Computed values

PBEsol+DMFT gives ε-Co [P4_132] a max. long-lived d moment (PM state) of 0.816 μ_B, a largest unscreened (instantaneous) d-shell local moment of 1.633 μ_B and a quasiparticle mass enhancement of 2.164.
B1WC gives ordered Ba0.8Sr0.2Te [R-3m] a calculated energy band gap of 2.4 eV.
r²SCAN+D4 gives C30H36Br2N2O4 [P-1] (pressurized to 0.5 GPa) (remark: doubtful: the cell isn't fully relaxed) an average electron effective mass of 3.75 m0.
MACE-MPA-0 (machine-learned potential) gives Cs4Ge2Cl4IBr3 [Amm2] a volume of 39 Å^3/atom.
DFT (PBEsol) gives CoAg2CuIn2 [P3m1] a total magnetic moment per atom of 0.1 μB/atom.
DFT (PBEsol) gives ordered Mg0.25Hg0.75Se [C2/m] a volume of 23 Å^3/atom.
DFT (PBEsol) gives ordered Hf0.75Zr0.25O2 [Cmmm] (remark: doubtful) a hole effective mass (harmonic mean over directions) of 0.763 m0.
DFT (PBEsol) gives manganese indium tin oxide (MnIn2SnO6) [R3] ((10-10) biaxial strain, ε = -1.5%) a total magnetic moment per atom of 0.5 μB/atom.
vdW-DF predicts that PtTi2Se2Te4 [P-6m2] (same cell size and shape as PtMo2Se2Te4) has a near-Fermi-level density of states (DOS, window half-width ≈ 0.2 eV) of 0.678 states/eV per atom.
r2SCAN meta-GGA predicts that titanium ruthenium nickel phosphide (Ti2RuNiP2) [I-42d] has an average electron effective mass of 1.14 m0.
MACE-MPA-0+D3(BJ) (machine-learned potential) predicts that cesium bismuth oxide (Cs3BiO4) [Imm2] has a volume of 28 Å^3/atom.
MACE-MPA-0 (machine-learned potential) gives CoPtGeSi3 [R3m] a formation energy per atom of -0.4 eV/atom.